DFT results

Compound, Symmetry, Theory, Remark, Alloy formation enthalpy from the R-3m parent compounds Zr₂GaC and Zr₂GaB [meV/atom]
Zr₈Ga₄B₃C, R-3m, r2SCAN+SOC, doubtful: it includes the strain energy of another functional's geometry, 1.013
Zr₈Ga₄BC₃, R-3m, HISS, doubtful: it includes the strain energy of another functional's geometry, -5.725